| crystal | system | method | remark | result |
|---|---|---|---|---|
| the reaction cyclo[CH2CH2CH2CH2CH2]* → cyclo[CH2CH2CH2CH2CH]* + H* on Mo(111) | - | RPBE//rev-vdW-DF2 | the reactant is unbound in this method, so this means little | forward activation barrier from the adsorbed reactant 0.63 eV |
| the reaction HF* → F* + H* on Rh(111) | - | RPBE//rev-vdW-DF2 | - | forward activation barrier from the adsorbed reactant 0.82 eV; transition-state energy referenced to the vapor-phase reactant 0.77 eV |
| HN(CH₃)₂* dissociation to N(CH₃)₂* + H* at the (110) surface of tungsten | - | rev-vdW-DF2 | this method missed its lab check | forward activation barrier from the adsorbed reactant 0.81 eV; transition-state energy referenced to the vapor-phase reactant -0.60 eV |
| reaction Ru(acac)3* → Ru(CH3C(O)CC(CH3)O)(acac)2* + H* on Al-terminated RuAl(100) precovered with 1.2 acac per nm² | 1.61 nm² cell, acac: acetylacetonate | optB88-vdW//rev-vdW-DF2 | the same calculation in rev-vdW-DF2 missed its lab check on clean surfaces' barriers; the barrier may be too high, as the path starts above the reactants' lowest state | forward activation barrier from the adsorbed reactant 2.34 eV; ΔΔE_TS (covered − clean, each vs. gas phase) -0.15 eV |